Relaxed structures from a DFT study of an As vacancy near the interface of HfO2 on Ga-terminated GaAs(001)

They can include metastable forms and reference structures, such as a clean host or a free molecule. Learned potentials proposed many of the starting structures, and made any amorphous part.

A periodic cell (As39Ga48H2Hf38O87, charge +3), relaxed in r2SCAN:
214
Lattice="11.3358 0 0 0 11.3358 0 0.2078 -0.655 27.7449" pbc="T T T"
Ga 8.31 0.359 0.228
Ga 5.525 8.314 0.215
Ga 3.37 10.858 0.179
Ga 5.913 2.676 0.413
Ga 11.062 3.059 0.357
Ga 2.519 5.538 0.435
Ga 0.401 8.166 0.562
Ga 8.682 5.588 0.753
As 7.197 9.776 1.53
As 4.343 1.282 1.637
As 9.942 1.377 1.741
As 4.213 6.886 1.731
As 1.669 9.834 1.744
As 1.345 4.07 1.885
As 7.158 4.149 1.917
As 10.127 7.042 1.999
Ga 5.803 11.183 3.03
Ga 2.909 2.649 3.107
Ga 8.6 8.533 3.143
Ga 0.12 11.248 3.05
Ga 5.709 5.611 3.176
Ga 2.905 8.339 3.2
Ga 8.584 2.719 3.253
Ga 0.112 5.561 3.362
As 4.31 4.127 4.539
As 4.358 9.81 4.529
As 1.494 1.284 4.565
As 7.157 1.258 4.581
As 7.17 7.04 4.552
As 10.048 9.885 4.574
As 9.975 4.138 4.681
As 1.542 6.986 4.71
Ga 5.742 2.731 5.915
Ga 2.899 11.168 5.944
Ga 8.612 -0.085 5.999
Ga 0.077 2.689 5.988
Ga 2.974 5.53 6.003
Ga 8.56 5.614 5.99
Ga 0.078 8.433 6.009
Ga 5.774 8.449 5.958
As 4.381 1.272 7.349
As 7.169 4.106 7.427
As 1.491 4.165 7.398
As 4.331 7.019 7.423
As 9.989 7.008 7.415
As 7.179 9.833 7.408
As 10.014 1.316 7.46
As 1.497 9.816 7.469
Ga 2.666 2.428 8.516
Ga 6.062 5.875 8.601
Ga 5.751 -0.123 8.828
Ga 11.371 5.548 8.801
Ga 8.585 8.431 8.81
Ga 11.394 -0.114 8.884
Ga 8.632 2.742 8.881
Ga 2.927 8.418 8.889
As 7.187 1.281 10.248
As 1.468 6.924 10.216
As 1.55 1.319 10.297
As 10.017 4.185 10.286
As 7.212 7.056 10.344
As 4.362 9.839 10.273
As 9.918 9.826 10.281
Ga 0.17 2.807 11.639
Ga 11.323 8.34 11.596
Ga 2.973 -0.101 11.707
Ga 8.639 5.61 11.714
Ga 5.756 8.491 11.74
Ga 8.481 -0.192 11.82
Ga 6.061 2.454 12.002
Ga 2.57 5.783 12.039
As 10.107 1.32 12.901
As 1.507 9.682 12.875
As 4.379 6.966 13.032
As 4.326 1.362 13.202
As 7.217 4.241 13.159
As 9.937 7.045 13.18
As 1.428 4.095 13.324
As 7.04 9.784 13.369
Ga 11.17 10.855 14.096
Ga 8.646 2.598 14.284
Ga 2.797 8.286 14.419
Ga 5.585 5.487 14.537
Ga 0.202 5.908 14.584
Ga 6 0.285 14.75
Ga 3.24 3.026 14.687
Ga 8.682 8.505 14.765
O 7.574 1.257 14.89
O 9.79 9.964 14.946
O 1.651 6.978 15.085
O 4.274 4.416 15.307
H 3.527 9.266 15.347
O 0.572 -0.155 15.739
O 9.039 2.964 16.05
O 3.112 2.005 16.141
O 5.932 6.112 16.214
O 11.067 5.449 16.299
O 8.197 7.807 16.403
O 5.817 0.842 16.498
O 10.891 8.112 16.492
O 5.472 9.15 16.878
Hf 1.649 0.915 17.038
Hf 7.829 1.454 17.048
Hf 10.47 10.181 16.985
O 0.777 2.774 17.115
O 3.326 -0.219 17.171
O 8.736 -0.21 17.195
Hf 1.423 7.028 17.189
O 3.483 7.29 17.191
Hf 10.402 3.802 17.318
Hf 4.224 5.263 17.302
O 2.198 5.145 17.647
Hf 6.362 7.604 17.567
O 1.681 9.007 17.79
Hf 9.717 7.32 17.915
Hf 4.548 1.372 17.996
Hf 3.775 9.355 17.968
O 11.35 0.3 18.183
O 4.069 3.462 18.261
O 9.26 5.305 18.322
O 9.165 2.325 18.552
O 6.546 1.952 18.654
O 5.338 6.05 18.742
O 10.296 9.157 18.754
Hf 1.982 3.545 18.875
O 0.204 6.938 18.873
O 7.911 7.816 18.928
O 2.483 1.516 18.954
O 4.906 -0.182 19.206
O 11.262 3.833 19.203
O 5.064 8.44 19.388
Hf 0.881 8.963 19.691
Hf 10.587 1.129 19.872
O 2.725 10.055 20.032
O 2.538 7.33 20.053
Hf 9.618 4.704 20.213
Hf 7.647 2.118 20.331
O 8.817 0.448 20.439
O 2.293 4.596 20.573
Hf 4.516 6.74 20.574
O 0.224 10.742 20.665
O 7.715 4.117 20.846
Hf 4.895 9.973 20.847
Hf 7.927 8.048 20.881
O 0.81 1.879 21.049
Hf 2.304 0.422 21.149
O 9.726 2.738 21.089
O 9.273 6.54 21.104
O 5.042 4.745 21.311
O 6.442 6.804 21.37
O 6.777 9.684 21.366
O 11.161 5.081 21.542
Hf 1.454 6.385 21.503
O 0.451 8.172 21.532
O 9.256 9.402 21.642
O 3.499 2.17 21.692
O 6.722 1.153 21.828
O 4.369 8.343 21.979
O 4.14 -0.085 22.161
Hf 3.404 4.051 22.232
Hf 8.09 -0.375 22.305
Hf 6.687 4.961 22.442
O 3.235 6.209 22.438
Hf 11.268 3.119 22.458
Hf 11.073 9.854 22.643
O 1.623 10.744 22.755
Hf 10.044 6.317 23.093
O 9.923 0.205 23.152
O 1.643 3.887 23.225
O 7.987 6.272 23.34
Hf 4.729 1.46 23.387
O 9.91 4.244 23.544
O 0.694 6.424 23.532
O 6.381 3.068 23.569
O 10.111 8.317 23.741
Hf 4.166 7.637 23.874
O 0.355 1.968 24.03
O 5.572 5.653 24.058
O 7.718 10.272 24.133
O 3.925 3.407 24.192
O 4.364 9.777 24.446
O 3.001 1.107 24.503
O 2.308 8.297 24.548
O 6.057 8.012 24.571
Hf 2.429 10.386 24.697
O 5.919 0.715 24.83
O 11.502 10.223 24.779
Hf 10.566 0.708 25.146
Hf 1.936 2.914 25.079
O 3.348 6.122 25.246
O 9.151 2.16 25.315
Hf 7.146 2.367 25.317
O 9.631 6.287 25.3
Hf 7.406 6.538 25.291
Hf 6.188 9.87 25.301
Hf 1.401 6.572 25.416
O 7.767 4.404 25.528
Hf 9.869 4.255 25.566
O 0.622 4.569 25.589
Hf 9.893 8.795 25.637
Hf 4.761 4.696 25.682
O 7.987 8.35 26.16
O 0.525 1.792 26.463
O 9.596 10.675 26.491
O 5.741 3.062 26.641
O 11.426 7.92 26.556
O 2.458 10.632 26.622
O 3.108 3.862 26.662
O 5.859 6.236 26.701
O 7.303 0.904 27.215
O 5.092 9.268 27.18
H 8.214 5.939 27.517
O 1.775 6.305 27.532
O 10.032 3.738 27.585

A periodic cell (As39Ga48H2Hf38O87, charge +3), relaxed in r2SCAN:
214
Lattice="11.3358 0 0 0 11.3358 0 0.2078 -0.655 27.7449" pbc="T T T"
Ga 8.318 0.354 0.231
Ga 5.527 8.304 0.213
Ga 3.382 10.86 0.179
Ga 5.924 2.67 0.42
Ga 11.071 3.057 0.353
Ga 2.521 5.534 0.44
Ga 0.409 8.163 0.569
Ga 8.683 5.574 0.758
As 7.202 9.758 1.532
As 4.356 1.273 1.656
As 9.957 1.376 1.746
As 4.218 6.885 1.749
As 1.685 9.833 1.752
As 1.345 4.07 1.902
As 7.172 4.135 1.941
As 10.124 7.031 2.004
Ga 2.94 2.665 3.142
Ga 5.813 11.152 3.062
Ga 0.141 11.251 3.079
Ga 5.701 5.583 3.215
Ga 2.924 8.356 3.239
Ga 8.591 8.513 3.175
Ga 8.621 2.709 3.291
Ga 0.098 5.548 3.395
As 7.177 1.238 4.572
As 1.515 1.296 4.58
As 4.313 4.126 4.593
As 7.158 7.024 4.57
As 4.367 9.813 4.593
As 10.048 9.882 4.576
As 9.982 4.132 4.741
As 1.524 7.001 4.7
Ga 2.935 -0.098 6.044
Ga 8.624 -0.1 6.04
Ga 5.785 2.679 5.97
Ga 0.152 2.699 6.082
Ga 2.932 5.561 6.052
Ga 8.514 5.591 6.077
Ga 0.073 8.441 6.053
Ga 5.757 8.383 6.052
As 4.348 1.377 7.43
As 9.968 7.006 7.427
As 7.168 9.822 7.419
As 10.026 1.325 7.467
As 1.567 4.14 7.467
As 7.107 4.117 7.463
As 4.347 6.939 7.483
As 1.509 9.836 7.475
Ga 5.738 -0.092 8.824
Ga 11.397 5.535 8.795
Ga 0.15 -0.029 8.929
Ga 8.611 2.753 8.88
Ga 3.335 3.111 8.935
Ga 5.417 5.217 8.948
Ga 8.49 8.338 8.869
Ga 2.943 8.399 8.888
As 7.196 1.275 10.247
As 1.729 1.51 10.169
As 1.455 6.942 10.213
As 7.013 6.87 10.221
As 9.907 9.827 10.234
As 10.013 4.192 10.277
As 4.36 9.85 10.264
Ga 0.226 2.78 11.61
Ga 11.302 8.355 11.582
Ga 2.937 -0.032 11.672
Ga 8.569 5.635 11.681
Ga 5.787 8.434 11.708
Ga 8.495 -0.2 11.798
Ga 5.987 2.524 11.903
Ga 2.633 5.745 11.954
As 1.494 9.719 12.83
As 10.113 1.33 12.865
As 4.359 6.994 13.032
As 7.193 4.237 13.137
As 9.915 7.039 13.144
As 4.33 1.367 13.181
As 1.449 4.107 13.284
As 7.044 9.778 13.328
Ga 11.159 10.868 14.085
Ga 8.636 2.597 14.258
Ga 2.774 8.313 14.392
Ga 5.571 5.496 14.519
Ga 0.209 5.904 14.549
Ga 6.007 0.297 14.721
Ga 3.243 3.026 14.672
Ga 8.684 8.503 14.752
O 7.598 1.235 14.878
O 9.788 9.964 14.939
O 1.626 7.008 15.063
O 4.267 4.421 15.301
H 3.464 9.297 15.347
O 0.565 -0.15 15.729
O 9.038 2.966 16.029
O 3.109 2.008 16.13
O 5.925 6.117 16.2
O 11.071 5.444 16.268
O 8.192 7.813 16.395
O 5.817 0.855 16.476
O 10.878 8.115 16.487
O 5.466 9.151 16.867
Hf 1.647 0.918 17.026
Hf 7.83 1.455 17.031
Hf 10.468 10.184 16.976
O 0.774 2.776 17.106
O 3.324 -0.215 17.166
O 8.737 -0.208 17.194
Hf 1.412 7.032 17.165
O 3.472 7.294 17.177
Hf 10.399 3.808 17.297
Hf 4.217 5.269 17.287
O 2.191 5.151 17.632
Hf 6.36 7.606 17.551
O 1.672 9.009 17.782
Hf 9.709 7.327 17.911
Hf 4.548 1.377 17.979
Hf 3.768 9.352 17.952
O 11.352 0.3 18.177
O 4.066 3.468 18.249
O 9.261 5.308 18.309
O 9.164 2.329 18.543
O 6.546 1.955 18.639
O 5.331 6.056 18.732
O 10.292 9.16 18.752
O 2.479 1.523 18.945
Hf 1.979 3.549 18.86
O 0.201 6.94 18.859
O 7.903 7.818 18.922
O 4.905 -0.169 19.202
O 11.26 3.837 19.191
O 5.053 8.444 19.379
Hf 0.877 8.96 19.683
Hf 10.588 1.132 19.862
O 2.722 10.056 20.026
O 2.535 7.33 20.053
Hf 9.62 4.705 20.2
Hf 7.646 2.119 20.316
O 8.819 0.451 20.432
O 2.29 4.593 20.569
Hf 4.513 6.744 20.564
O 0.222 10.741 20.662
O 7.714 4.118 20.837
Hf 4.893 9.977 20.833
Hf 7.925 8.049 20.873
O 0.807 1.877 21.048
Hf 2.301 0.42 21.143
O 9.727 2.742 21.081
O 9.271 6.541 21.096
O 5.04 4.745 21.307
O 6.44 6.804 21.365
O 6.775 9.688 21.352
O 11.159 5.082 21.538
Hf 1.455 6.385 21.5
O 0.447 8.168 21.528
O 9.254 9.402 21.638
O 3.497 2.167 21.693
O 6.723 1.158 21.819
O 4.37 8.344 21.973
O 4.14 -0.088 22.158
Hf 3.401 4.049 22.225
Hf 8.088 -0.372 22.293
Hf 6.686 4.96 22.432
O 3.235 6.209 22.436
Hf 11.266 3.12 22.452
Hf 11.072 9.852 22.637
O 1.623 10.742 22.753
Hf 10.045 6.318 23.085
O 9.921 0.202 23.152
O 1.642 3.887 23.222
O 7.989 6.269 23.335
Hf 4.728 1.456 23.384
O 9.912 4.246 23.545
O 0.693 6.423 23.534
O 6.38 3.067 23.571
O 10.11 8.317 23.739
Hf 4.166 7.637 23.866
O 0.352 1.97 24.029
O 5.576 5.65 24.057
O 7.709 10.277 24.122
O 3.923 3.406 24.192
O 4.364 9.776 24.446
O 2.998 1.106 24.501
O 2.309 8.295 24.548
O 6.056 8.011 24.567
Hf 2.428 10.385 24.696
O 5.916 0.717 24.835
O 11.503 10.22 24.779
Hf 10.564 0.705 25.14
Hf 1.935 2.912 25.075
O 3.351 6.118 25.245
O 9.15 2.159 25.317
Hf 7.146 2.366 25.316
O 9.629 6.29 25.302
Hf 7.404 6.536 25.283
Hf 6.19 9.869 25.297
Hf 1.405 6.569 25.415
O 7.767 4.404 25.528
Hf 9.869 4.256 25.564
O 0.623 4.569 25.592
Hf 9.897 8.787 25.637
Hf 4.762 4.69 25.679
O 7.987 8.35 26.154
O 0.53 1.789 26.46
O 9.598 10.669 26.492
O 11.43 7.915 26.564
O 2.468 10.631 26.623
O 5.749 3.06 26.653
O 3.11 3.86 26.667
O 5.86 6.232 26.702
O 7.309 0.897 27.222
O 5.101 9.264 27.188
H 8.208 5.924 27.526
O 1.783 6.305 27.538
O 10.036 3.732 27.586

A periodic cell (As39Ga48H2Hf38O87, charge -4, net moment 1 μB), relaxed in r2SCAN:
214
Lattice="11.3358 0 0 0 11.3358 0 0.2078 -0.655 27.7449" pbc="T T T"
Ga 5.516 8.369 0.247
Ga 3.472 10.662 0.238
Ga 8.288 0.385 0.255
Ga 11.058 3.05 0.411
Ga 5.879 2.679 0.462
Ga 2.511 5.573 0.484
Ga 0.382 8.197 0.594
Ga 8.667 5.587 0.779
As 4.293 1.27 1.648
As 7.189 9.794 1.568
As 9.896 1.402 1.779
As 4.195 6.929 1.752
As 1.575 9.911 1.774
As 1.343 4.08 1.91
As 7.106 4.182 1.938
As 10.091 7.056 2.011
Ga 5.756 11.188 3.099
Ga 2.925 2.669 3.2
Ga 2.849 8.421 3.234
Ga 8.558 8.53 3.231
Ga 11.358 11.227 3.164
Ga 8.537 2.753 3.313
Ga 5.635 5.601 3.266
Ga 0.077 5.569 3.413
As 1.459 1.29 4.604
As 7.125 1.258 4.614
As 7.109 7.046 4.605
As 4.325 9.823 4.611
As 4.274 4.14 4.667
As 9.946 4.15 4.723
As 1.514 7.019 4.722
As 9.968 9.885 4.683
Ga 2.92 -0.067 6.087
Ga 8.541 -0.082 6.119
Ga 0.081 2.72 6.081
Ga 5.735 2.682 6.061
Ga 2.899 5.599 6.144
Ga 8.495 5.598 6.077
Ga 0.054 8.443 6.101
Ga 5.675 8.379 6.111
As 10.017 1.303 7.512
As 4.242 1.436 7.526
As 7.14 4.124 7.469
As 1.458 4.155 7.463
As 9.92 7.033 7.458
As 1.506 9.82 7.521
As 7.088 9.846 7.487
As 4.386 6.88 7.602
Ga 11.376 5.594 8.817
Ga 5.683 -0.015 8.871
Ga 8.571 2.722 8.903
Ga 2.916 8.338 8.933
Ga 8.469 8.389 8.903
Ga 0.128 -0.055 8.982
Ga 3.202 3.325 9.095
Ga 5.468 5.001 9.158
As 1.675 1.488 10.182
As 7.058 6.907 10.244
As 7.014 1.451 10.33
As 10 4.198 10.307
As 1.553 6.791 10.304
As 9.9 9.821 10.277
As 4.334 9.852 10.314
Ga 5.552 3.368 11.459
Ga 3.055 4.912 11.545
Ga 11.386 8.306 11.55
Ga 0.203 2.771 11.62
Ga 8.372 -0.126 11.728
Ga 2.97 0.05 11.692
Ga 8.58 5.675 11.697
Ga 5.729 8.367 11.711
As 10.05 1.318 12.842
As 1.52 9.733 12.835
As 4.247 6.829 12.901
As 4.455 1.563 13.049
As 7.217 4.286 13.172
As 9.972 7.052 13.165
As 6.979 9.795 13.316
As 1.436 4.038 13.356
Ga 11.142 10.873 14.02
Ga 8.626 2.655 14.217
Ga 2.801 8.221 14.268
Ga 5.567 5.533 14.453
Ga 0.244 5.826 14.504
Ga 5.987 0.421 14.585
Ga 3.277 2.98 14.642
Ga 8.648 8.53 14.645
O 7.619 1.274 14.905
O 9.789 9.967 14.954
O 1.645 6.952 15.08
O 4.31 4.395 15.341
H 3.41 9.123 15.387
O 0.543 -0.108 15.709
O 9.07 2.96 16.056
O 3.152 2.044 16.218
O 5.934 6.13 16.19
O 11.056 5.508 16.333
O 5.819 0.88 16.445
O 8.241 7.823 16.378
O 10.944 8.148 16.489
O 5.521 9.129 16.853
Hf 10.468 10.191 16.922
Hf 1.66 0.916 16.991
Hf 7.825 1.458 16.984
O 0.776 2.772 17.127
Hf 1.442 7.019 17.113
O 3.319 -0.231 17.164
O 8.746 -0.191 17.223
O 3.505 7.26 17.21
Hf 10.413 3.831 17.278
Hf 4.25 5.255 17.253
Hf 6.426 7.579 17.501
O 2.213 5.132 17.614
Hf 9.758 7.309 17.847
O 1.716 8.985 17.78
Hf 4.558 1.388 17.922
Hf 3.813 9.321 17.882
O 11.38 0.287 18.171
O 4.09 3.474 18.29
O 9.255 5.301 18.325
O 6.551 1.969 18.628
O 9.17 2.336 18.579
O 5.387 6.038 18.725
O 10.309 9.15 18.725
Hf 2.006 3.54 18.833
O 0.229 6.939 18.87
O 7.952 7.783 18.918
O 2.481 1.51 18.959
O 4.936 -0.178 19.166
O 11.274 3.835 19.196
O 5.076 8.435 19.361
Hf 0.88 8.948 19.637
Hf 10.614 1.135 19.834
O 2.577 7.29 20.045
O 2.746 10.041 20.026
Hf 9.637 4.687 20.197
Hf 7.68 2.106 20.276
O 8.859 0.431 20.415
Hf 4.548 6.728 20.523
O 2.294 4.566 20.572
O 0.245 10.731 20.644
O 7.725 4.096 20.839
Hf 4.911 9.972 20.787
Hf 7.95 8.028 20.857
Hf 2.324 0.409 21.114
O 0.818 1.856 21.054
O 9.746 2.733 21.089
O 9.289 6.522 21.118
O 5.051 4.731 21.302
O 6.798 9.673 21.347
O 6.47 6.781 21.361
O 11.173 5.065 21.539
Hf 1.466 6.375 21.474
O 0.497 8.174 21.51
O 9.287 9.382 21.62
O 3.506 2.169 21.702
O 6.773 1.137 21.791
O 4.39 8.328 21.938
O 4.178 -0.079 22.118
Hf 3.411 4.051 22.234
Hf 8.131 -0.382 22.277
Hf 6.691 4.922 22.445
O 3.239 6.199 22.428
Hf 11.28 3.097 22.454
Hf 11.115 9.853 22.619
O 1.656 10.739 22.735
O 9.975 0.21 23.109
Hf 10.061 6.284 23.102
O 1.651 3.877 23.221
O 7.998 6.213 23.341
Hf 4.728 1.455 23.382
O 9.929 4.211 23.543
O 0.71 6.404 23.52
O 6.367 3.028 23.559
O 10.16 8.304 23.725
Hf 4.17 7.626 23.832
O 0.375 1.961 24.035
O 5.561 5.609 24.048
O 7.839 10.267 24.121
O 3.916 3.405 24.2
O 4.372 9.738 24.362
O 3.021 1.095 24.508
O 6.096 7.974 24.46
O 2.3 8.289 24.518
Hf 2.455 10.368 24.717
O 5.947 0.671 24.782
O 0.194 10.241 24.771
Hf 1.939 2.928 25.094
Hf 10.578 0.71 25.157
O 3.342 6.138 25.235
Hf 6.215 9.828 25.209
O 9.148 2.141 25.281
O 9.654 6.242 25.272
Hf 7.41 6.509 25.294
Hf 7.134 2.333 25.353
Hf 1.392 6.581 25.427
O 7.767 4.365 25.506
Hf 9.866 4.227 25.581
O 0.625 4.556 25.572
Hf 9.896 8.828 25.613
Hf 4.748 4.71 25.715
O 8.024 8.31 26.087
O 0.514 1.788 26.471
O 11.409 7.933 26.537
O 9.593 10.692 26.487
O 5.711 3.056 26.628
O 2.62 10.54 26.613
O 3.084 3.891 26.661
O 5.856 6.246 26.676
O 5.354 9.304 27.007
O 7.326 0.986 27.199
H 8.246 5.891 27.441
O 1.726 6.304 27.516
O 10.023 3.728 27.577

A periodic cell (As39Ga48H2Hf38O87, charge -3), relaxed in r2SCAN:
214
Lattice="11.3358 0 0 0 11.3358 0 0.2078 -0.655 27.7449" pbc="T T T"
Ga 8.313 0.35 0.24
Ga 3.37 10.848 0.21
Ga 5.53 8.309 0.259
Ga 5.928 2.668 0.437
Ga 11.085 3.037 0.382
Ga 2.54 5.529 0.458
Ga 0.421 8.142 0.586
Ga 8.707 5.565 0.79
As 7.222 9.758 1.542
As 4.367 1.263 1.659
As 9.96 1.351 1.745
As 4.24 6.847 1.751
As 1.696 9.799 1.767
As 1.383 4.042 1.894
As 7.178 4.123 1.941
As 10.155 7.015 2.021
Ga 0.15 11.226 3.114
Ga 5.828 11.153 3.096
Ga 2.953 2.638 3.19
Ga 8.613 8.496 3.201
Ga 8.614 2.691 3.309
Ga 5.723 5.563 3.256
Ga 2.941 8.306 3.26
Ga 0.143 5.524 3.412
As 7.181 1.234 4.619
As 1.53 1.253 4.603
As 4.334 4.1 4.632
As 7.198 6.999 4.59
As 4.399 9.76 4.566
As 10.075 9.851 4.603
As 10.02 4.099 4.714
As 1.577 6.943 4.75
Ga 2.963 11.148 6.023
Ga 8.641 -0.116 6.073
Ga 0.14 2.68 6.09
Ga 5.782 2.687 6.067
Ga 8.586 5.548 6.071
Ga 0.113 8.394 6.086
Ga 5.779 8.368 6.059
Ga 2.981 5.513 6.162
As 4.372 1.218 7.412
As 7.21 9.779 7.436
As 10.057 1.282 7.497
As 1.564 4.054 7.508
As 7.217 4.116 7.478
As 4.429 6.939 7.533
As 10.028 6.958 7.465
As 1.545 9.777 7.509
Ga 5.862 -0.091 8.898
Ga 3.065 2.641 8.925
Ga 0.117 5.505 8.876
Ga 8.603 8.384 8.882
Ga 0.11 -0.135 8.956
Ga 8.577 2.63 8.957
Ga 5.828 5.482 9.021
Ga 2.972 8.351 8.961
As 1.579 1.287 10.29
Ga 4.275 4.175 10.319
As 10.004 4.162 10.314
As 1.555 6.845 10.328
As 7.221 7.027 10.333
As 9.935 9.819 10.302
As 4.378 9.86 10.314
As 6.985 1.46 10.376
Ga 11.367 8.306 11.586
Ga 8.398 -0.068 11.695
Ga 0.21 2.786 11.652
Ga 3.041 0.007 11.822
Ga 8.552 5.564 11.791
Ga 5.764 8.442 11.757
Ga 2.962 5.416 11.917
As 10.046 1.365 12.899
As 1.505 9.722 12.87
As 4.529 1.599 12.989
As 7.002 4.107 12.956
As 4.355 7.027 13.167
As 9.953 7.023 13.164
As 7.034 9.854 13.318
As 1.46 4.066 13.377
Ga 11.147 10.914 14.046
Ga 8.514 2.72 14.19
Ga 2.744 8.31 14.403
Ga 5.663 5.422 14.469
Ga 0.218 5.825 14.514
Ga 5.936 0.445 14.608
Ga 3.325 2.913 14.632
Ga 8.662 8.541 14.629
O 7.582 1.292 14.906
O 9.816 9.961 14.959
O 1.61 6.963 15.085
O 4.311 4.366 15.341
H 3.197 9.268 15.572
O 0.575 -0.124 15.738
O 9.025 3.002 16.034
O 3.138 2.033 16.243
O 5.99 6.017 16.225
O 11.056 5.495 16.343
O 8.245 7.8 16.347
O 5.822 0.841 16.502
O 10.92 8.128 16.501
O 5.512 9.046 16.748
Hf 10.475 10.184 16.933
Hf 1.684 0.897 17.037
Hf 7.826 1.467 16.965
Hf 1.384 6.968 17.123
O 3.457 7.2 17.115
O 8.767 -0.18 17.218
O 0.737 2.737 17.16
Hf 4.242 5.223 17.244
O 3.36 -0.235 17.314
Hf 10.381 3.812 17.28
Hf 6.458 7.536 17.439
O 2.196 5.106 17.605
Hf 3.773 9.198 17.717
O 1.681 8.943 17.784
Hf 9.739 7.308 17.861
Hf 4.576 1.442 17.983
O 11.396 0.247 18.206
O 4.08 3.492 18.327
O 9.218 5.302 18.315
O 6.59 2.076 18.584
O 9.197 2.331 18.566
O 5.336 6.109 18.719
O 10.29 9.143 18.739
Hf 1.96 3.547 18.846
O 0.196 6.92 18.896
O 7.922 7.796 18.893
O 2.444 1.541 18.998
O 11.255 3.879 19.203
O 4.965 8.536 19.309
O 4.936 0.171 19.469
Hf 0.867 8.978 19.65
Hf 10.59 1.137 19.831
O 2.549 7.32 20.046
O 2.703 10.085 20.072
Hf 9.618 4.717 20.189
Hf 7.653 2.132 20.276
O 8.822 0.458 20.422
Hf 4.519 6.786 20.518
O 2.26 4.586 20.581
O 0.189 10.742 20.671
O 7.702 4.124 20.833
Hf 7.932 8.072 20.826
Hf 4.845 10.031 20.771
Hf 2.323 0.46 21.116
O 0.784 1.876 21.062
O 9.718 2.759 21.087
O 9.257 6.548 21.115
O 5.027 4.786 21.295
O 6.456 6.829 21.342
O 6.765 9.712 21.256
Hf 1.442 6.399 21.473
O 0.463 8.193 21.519
O 11.145 5.097 21.55
O 9.247 9.404 21.627
O 3.517 2.19 21.703
O 6.747 1.192 21.826
O 4.394 8.354 21.964
O 4.127 -0.094 22.21
Hf 3.394 4.078 22.218
Hf 8.061 -0.369 22.261
Hf 11.255 3.132 22.444
Hf 6.678 4.982 22.416
O 3.211 6.226 22.431
Hf 11.073 9.876 22.617
O 1.601 10.792 22.751
Hf 10.037 6.318 23.09
O 9.887 0.191 23.169
O 1.639 3.888 23.221
O 7.979 6.261 23.349
Hf 4.726 1.473 23.374
O 0.684 6.432 23.529
O 6.376 3.083 23.576
O 9.907 4.25 23.556
O 10.108 8.329 23.73
Hf 4.162 7.649 23.844
O 0.334 1.98 24.02
O 5.559 5.655 24.04
O 7.636 10.271 24.069
O 3.917 3.424 24.182
O 2.993 1.126 24.509
O 2.3 8.306 24.521
O 4.359 9.769 24.45
O 6.046 8.006 24.575
Hf 2.427 10.399 24.681
O 5.899 0.728 24.838
O 11.51 10.229 24.779
Hf 10.559 0.712 25.144
Hf 1.929 2.92 25.073
O 3.352 6.137 25.234
O 9.145 2.165 25.314
Hf 7.134 2.366 25.327
O 9.634 6.298 25.298
Hf 7.402 6.542 25.298
Hf 6.171 9.866 25.307
Hf 1.407 6.573 25.414
O 7.766 4.405 25.525
Hf 9.86 4.261 25.583
O 0.615 4.578 25.577
Hf 9.919 8.789 25.631
Hf 4.758 4.701 25.681
O 8.003 8.359 26.12
O 0.53 1.79 26.451
O 9.576 10.672 26.459
O 5.739 3.068 26.645
O 3.101 3.872 26.638
O 11.445 7.916 26.557
O 2.492 10.619 26.604
O 5.864 6.234 26.692
O 7.311 0.905 27.195
O 5.092 9.248 27.175
H 8.26 5.892 27.497
O 1.783 6.283 27.514
O 10.052 3.719 27.577
